Within r2SCAN+rVV10, the band of the bend of OH bonded to Hf (one mode per cell) at the reacting site before the step O-H* + ZnEt2 → O-ZnEt* + C2H6 on hydroxylated monoclinic HfO2(-111), with 2.3 terminal OH and 2.3 bridging OH per nm² (1.3 nm² cell) (remark: such values missed their lab check in r2SCAN+rVV10) is found to have a harmonic wavenumber of 690 cm-1. The Bi-H pair (Bi(Si)–H(i)) in diamond cubic Si (charge 0, C3v symmetry, local vibrational mode: the 2nd highest of 2, a bend or wag of H across its bond to Si, 2-fold degenerate) was studied in HSE06 at r2SCAN's lattice, where its harmonic wavenumber (64-site cell, one k-point) equals 832 cm-1. Within r2SCAN+rVV10, a gain peak (mostly the symmetric As-H stretch of AsH2 bonded to Ge) in the infrared difference spectrum (after less before, reacting groups only, field normal to the surface, 20 cm-1 line width) of the step AsH3(g) + H* → AsH2* + H2(g) (at a surface Ge atom) on H-terminated Ge(111) (1.2 nm² supercell) (remark: the product may have lower forms) is found to have a harmonic wavenumber of 2148 cm-1. Within rev-vdW-DF2, the band of the Si-O stretch of O bonded to In and Si (one mode per cell) at the reacting site after the step O-H* + InMe3 → O-InMe2* + CH4 on α-cristobalite SiO2(101) surface with 4.9 single silanol groups per nm² (1.6 nm² supercell) (remark: such values missed their lab check in r2SCAN+rVV10; the product may have lower forms) is found to have a harmonic wavenumber of 976 cm-1. The band of the bend of GeH bonded to Ge and two Si (2 modes per cell) at the reacting site after the step Si-H* + Hf(NMe2)4 → Si-Hf(NMe2)3* + HNMe2 on Si0.5Ge0.5(100)-(2×1), with one H on each dimer atom (1.2 nm² cell) was studied in r2SCAN+rVV10 (remark: one random arrangement of the alloy; the product may have lower forms), where its harmonic wavenumber (intensity-weighted mean) equals 560 cm-1 and its harmonic wavenumber with D in place of H equals 402 cm-1. The band of the antisymmetric Mo-F stretch of F bonded to Mo (mixed with the motion of the slab's own bonds; wag of NH2 bonded to Si; one mode per cell) at the reacting site after the step N-H* + MoF6 → N-MoF5* + HF on β-Si3N4(0001) covered with NH2 (6.0 nm⁻²) and NH (6.0 nm⁻²) (1.5 nm² supercell) was studied in r2SCAN+rVV10 (remark: such values missed their lab check in r2SCAN+rVV10; the product may have lower forms; less sure, as it couples to atoms that were held), where its harmonic wavenumber equals 609 cm-1. Within ωB97X-D3(BJ), gaseous POCl2 (name: dichlorooxophosphorus) is found to have a harmonic wavenumber (mode 1 of 6 in ascending order) of 199 cm-1, a harmonic wavenumber (mode 2 of 6 in ascending order) of 284 cm-1, a harmonic wavenumber (mode 3 of 6 in ascending order) of 338 cm-1, a harmonic wavenumber (mode 4 of 6 in ascending order) of 508 cm-1, a harmonic wavenumber (mode 5 of 6 in ascending order) of 566 cm-1 and a harmonic wavenumber (mode 6 of 6 in ascending order) of 1272 cm-1. The band of the O-Si stretch of SiH3 bonded to O (mixed with the antisymmetric deformation of SiH3 bonded to O; skeletal bend at Al bonded to six O; one mode per cell) at the reacting site after the step O-H* + SiH3(NSi2H6) → O-SiH3* + disilazane on OH-terminated α-Al2O3(0001) with 15.3 bridging OH nm⁻² (1.4 nm² supercell) was studied in rev-vdW-DF2 (remark: such values missed their lab check in r2SCAN+rVV10; the product may have lower forms), where its harmonic wavenumber equals 919 cm-1. Within HSE06, the C-H pair (C(S)–H(i)) in 2H-MoS2 [P63/mmc] (2H polytype, at the measured lattice, charge -1, C3v symmetry, local vibrational mode: the 2nd highest of 5, a bend or wag of H across its bond to C, 2-fold degenerate) is found to have a harmonic wavenumber of 871 cm-1. The C-H pair (C(O)–H(i)) in m-ZrO2 (charge +1, at a 3-fold site of O, C1 symmetry, local vibrational mode: the highest of 3, mainly a stretch of C-H) was studied in PBEsol at r2SCAN's lattice, where its harmonic wavenumber equals 2961 cm-1. The Mg-H pair (Mg(Zn)–H(i)) in ZnGaInO4 [P2/m] (Ga and Zn ordered in rows, charge +1, C1 symmetry, local vibrational mode: the 3rd highest of 3, a bend or wag of H across its bond to O) was studied in RPBE at r2SCAN's lattice (remark: may lie within the host's longitudinal optical band), where its harmonic wavenumber equals 697 cm-1. Within PBEsol, the band of the umbrella of CH3 bonded to C (one mode per cell) at the reacting site after the step EtSH → SEt* + H* (EtSH dissociates at a bond to H) on clean (110) surface of molybdenum (1.1 nm² supercell) (remark: such values missed their lab check in r2SCAN+rVV10; the product may have lower forms) is found to have a harmonic wavenumber of 1330 cm-1. gaseous MoOClI⁻ (doublet, anion of: chloroiodooxomolybdenum) was studied in ωB97X-D3(BJ), where its harmonic wavenumber (mode 1 of 6 in ascending order) equals 72 cm-1, its harmonic wavenumber (mode 2 of 6 in ascending order) equals 124 cm-1, its harmonic wavenumber (mode 3 of 6 in ascending order) equals 162 cm-1, its harmonic wavenumber (mode 4 of 6 in ascending order) equals 229 cm-1, its harmonic wavenumber (mode 5 of 6 in ascending order) equals 360 cm-1 and its harmonic wavenumber (mode 6 of 6 in ascending order) equals 1067 cm-1. Within RPBE at r2SCAN's lattice, the P-N pair (P(C)–N(i)) in 4H-SiC (4H polytype, charge 0, C1 symmetry, local vibrational mode: the 2nd highest of 2 found about its light atoms) (remark: may lie within the host's longitudinal optical band) is found to have a harmonic wavenumber of 967 cm-1. N on O's site in wurtzite ZnO [P63mc] (charge -1, C3v symmetry, local vibrational mode: the 3rd highest of 3, mostly of atoms other than the defect's N, in a phonon gap) was studied in HSE06 at r2SCAN's lattice (remark: its lab check passed, but had no case like this), where its harmonic wavenumber equals 285 cm-1. The band of the rock of NH2 bonded to Si (mixed with the motion of the slab's own bonds; the higher in wavenumber of 2 such; one mode per cell) on amorphous Si2N2O with 1.7 NH2, 3.4 OH and 3.4 NH per nm² (1.2 nm² cell) was studied in rev-vdW-DF2 (remark: such values missed their lab check in r2SCAN+rVV10; one small patch, and a learned potential made the glass), where its harmonic wavenumber equals 875 cm-1. The band of the antisymmetric Si-H stretch of SiH3 bonded to Si (one mode per cell) at the reacting site after the step SiH4(g) → SiH3* + H* (at the two atoms of one dimer (bare Si and bare Si)) on clean Si0.25Ge0.75(001)-2×1 (2.5 nm² supercell) was studied in rev-vdW-DF2 (remark: the product may have lower forms), where its harmonic wavenumber equals 2138 cm-1. Within PBEsol at r2SCAN's lattice, the C-C pair (C(O)–C(O)) in ZrHfO4 [Pc] (polar orthorhombic phase, Hf and Zr in alternate (001) planes, charge 0, at a 4-fold site of O, C1 symmetry, local vibrational mode: the only one, mainly a stretch of C-C) (remark: its lab check passed, but had no case like this) is found to have a harmonic wavenumber of 1387 cm-1. Within RPBE at r2SCAN's lattice, the In-H pair (In(Ga)–H(i)) in hexagonal GaN (charge +1, Cs symmetry, local vibrational mode: the 3rd highest of 6, a bend or wag of H across its bond to N) is found to have a harmonic wavenumber of 876 cm-1. The H-H pair (H(i)–H(i)) in HfSiO4 [I41/amd] (charge -2, C2 symmetry, local vibrational mode: the 2nd highest of 4, shared by the defect's H and H) was studied in RPBE at r2SCAN's lattice, where its harmonic wavenumber equals 1993 cm-1. C on O's site next to Mg on Ga's site in β-Ga2O3 [C2/m] (charge +2, at a 6-fold site of Ga and a 3-fold site of O, C1 symmetry, local vibrational mode: the 2nd highest of 2, mainly a stretch of O-C) was studied in r²SCAN (remark: its lab check passed, but had no case like this), where its harmonic wavenumber equals 975 cm-1, its harmonic wavenumber (¹³C in place of ¹²C at the defect's C) equals 950 cm-1 and its harmonic wavenumber (¹⁸O in place of ¹⁶O at an O 1.41 Å from the defect's C) equals 962 cm-1.